Simulation summary

Task: estimate the SevenNet-0 (machine-learned potential) result for V substituting for Ta (site 1 of 2) in MnTa2S4Se2 in P3m1 (1 in 8) (remark: not the ground state; doubtful: it includes the strain energy of another functional's geometry).
Answer: energy of substitution 0.73 eV

Task: estimate the HSE06 result for Al at the As position (site 2 of 2) in Sc$_{8}$As$_{3}$Se$_{4}$ in C2/m, #12 (sublattice concentration 1/6) (remark: doubtful: it includes the strain energy of another functional's geometry).
Answer: energy of substitution 3.16 eV

Q: What does SOGGA11 give for Mg at the Te position (6-fold site) in Te$_{4}$O$_{9}$ in R-3, #148 (sublattice concentration 1/8) (remark: doubtful: it includes the strain energy of another functional's geometry)?
A: The energy of substitution is 3.40 eV.

Q: What does HSE06 give for Si at the Ga position (4-fold site) in AlGa$_{4}$N$_{3}$P$_{2}$ in C2, #5 (sublattice concentration 1/12)?
A: The energy of substitution is 0.86 eV.

Task: estimate the AM05 result for Al substituting for Sn (site 2 of 2) in SnSi3 in P3m1 (1 in 8) (remark: doubtful: it includes the strain energy of another functional's geometry).
Answer: energy of substitution 0.03 eV

Q: What does PBEsol give for Mo at the Nb position in NbLaNaKO$_{5}$ in P4/nmm, #129 (sublattice concentration 1/4)?
A: The energy of substitution is 3.05 eV.

Q: What does r2SCAN+D3(BJ) give for Cl at the Se position (site 2 of 4) in SnZrHf$_{2}$Se$_{8}$ in P2/m, #10 (sublattice concentration 1/16) (remark: doubtful: it includes the strain energy of another functional's geometry)?
A: The energy of substitution is -1.32 eV.

Task: estimate the r²SCAN result for Sn at the Al position (site 3 of 3) in Al$_{5}$Ag$_{4}$Ca$_{2}$ in Fmmm, #69 (sublattice concentration 1/15).
Answer: energy of substitution 0.25 eV

Q: What does r²SCAN give for H at the O position in CaO (sublattice concentration 1/27)?
A: The energy of substitution is 6.66 eV.

Q: What does r2SCAN+SOC give for Pt at the Si position in CaF2-type NiSi$_{2}$ (sublattice concentration 1/32)?
A: The energy of substitution is -1.32 eV.

Task: estimate the HSE06 result for Sb at the P position in InNi$_{5}$P in P4/mmm, #123 (sublattice concentration 1/4).
Answer: energy of substitution 2.20 eV

Q: What does rVV10 give for I at the At position in GeBrAt in P3m1, #156 (sublattice concentration 1/9)?
A: The energy of substitution is -0.44 eV.

Q: What does LDA give for As at the Bi position (site 1 of 2) in Bi$_{2}$Ca$_{2}$O$_{7}$ in Imma, #74 (sublattice concentration 1/8) (remark: doubtful: it includes the strain energy of another functional's geometry)?
A: The energy of substitution is -1.73 eV.

Q: What does PET-OMat-S (machine-learned potential) give for Al at the Zn position in Zn$_{3}$BeS$_{4}$ in P-43m, #215 (sublattice concentration 1/12)?
A: The energy of substitution is 0.18 eV.

Task: estimate the HSE06 result for Hf substituting for Ca in orthorhombic CaZrO3 in Pnma (1 in 8) (remark: doubtful: it includes the strain energy of another functional's geometry).
Answer: energy of substitution 4.03 eV

Q: What does MS-PBEl give for Ti at the Zr position (12-fold site) in Ni$_{4}$Zr$_{3}$Si$_{4}$ in Immm, #71 (sublattice concentration 1/9) (remark: doubtful: it includes the strain energy of another functional's geometry)?
A: The energy of substitution is 0.42 eV.

Task: estimate the r²SCAN result for Co at the Si position (site 1 of 3) in Ta$_{5}$Si$_{3}$ in Fmmm, #69 (sublattice concentration 1/12) (remark: doubtful).
Answer: energy of substitution 1.85 eV

Task: estimate the r2SCAN+D3(BJ)-ATM result for Zn at the Cd position (site 2 of 2) in BiAlCd$_{2}$O$_{6}$ in R3, #146 (sublattice concentration 1/8).
Answer: energy of substitution -0.13 eV

Task: estimate the PBEsol result for O at the N position (next to 1 B) in Ni$_{2}$YLa$_{2}$B$_{2}$N$_{3}$ in I4/mmm, #139 (sublattice concentration 1/15).
Answer: energy of substitution -2.28 eV

Q: What does SevenNet-l3i5 (machine-learned potential) give for Nb at the Zr position (6-fold site) in Zr$_{3}$Ge$_{2}$SiN$_{8}$ in Imm2, #44 (sublattice concentration 1/6)?
A: The energy of substitution is 1.22 eV.

Task: estimate the PBEsol result for Cd at the Cu position in ZnCuLa$_{4}$ in P4/mmm, #123 (sublattice concentration 1/4).
Answer: energy of substitution -0.36 eV

Q: What does MS0 give for Ba substituting for Mg in MgRh2 in Fd-3m (1 in 8) (remark: doubtful: it includes the strain energy of another functional's geometry)?
A: The energy of substitution is 1.44 eV.

Q: What does N12 give for Sb at the Se position (site 3 of 7) in Sn$_{3}$TiSSe$_{7}$ in Pm, #6 (sublattice concentration 1/14) (remark: doubtful: it includes the strain energy of another functional's geometry)?
A: The energy of substitution is 0.69 eV.

Task: estimate the MACE-MPA-0 (machine-learned potential) result for Cd at the Ta position in double perovskite TaAlSr$_{2}$O$_{6}$ (sublattice concentration 1/4) (remark: doubtful).
Answer: energy of substitution 12.22 eV

Task: estimate the r²SCAN result for P at the N position (next to 5 Al and 1 Ga) in Al$_{2}$GaN$_{3}$ in P4/nmm, #129 (sublattice concentration 1/24).
Answer: energy of substitution 5.72 eV

Q: What does r2SCAN+D3(BJ)-ATM give for Sr substituting for K (8-fold site) in K2P3 in Fddd (1 in 16)?
A: The energy of substitution is -0.19 eV.

Q: What does r2SCAN+SOC give for Bi at the Ti position (site 3 of 4) in Nb$_{3}$Ti$_{5}$CN$_{7}$ in Cm, #8 (sublattice concentration 1/10)?
A: The energy of substitution is 8.98 eV.

Q: What does r²SCAN give for Al at the Ge position (site 4 of 4) in GaMn$_{6}$ZrGe$_{5}$ in P-6m2, #187 (sublattice concentration 1/15)?
A: The energy of substitution is 0.08 eV.

Q: What does HSE06 give for Pb substituting for In (next to 3 As and 1 P) in In4Ga2PAs5 in C2 (1 in 12) (remark: doubtful: it includes the strain energy of another functional's geometry)?
A: The energy of substitution is 1.60 eV.

Q: What does r²SCAN give for F substituting for C (next to 6 W) in Ti2W3C2N3 in P3m1 (1 in 8)?
A: The energy of substitution is 2.84 eV.

Q: What does HSE06 give for Al at the Ga position in GaRu$_{5}$Ti$_{4}$ in P4/mmm, #123 (sublattice concentration 1/4)?
A: The energy of substitution is -0.66 eV.

Task: estimate the r²SCAN result for Co at the Au position (site 2 of 3) in Ga$_{3}$CuAu$_{4}$La$_{2}$ in P-4m2, #115 (sublattice concentration 1/16) (remark: doubtful: it includes the strain energy of another functional's geometry).
Answer: energy of substitution 1.03 eV